Computed values

Formula & System & Theory & EA [eV] \\
\hline
GeSe & sheet & WC & 3.4 \\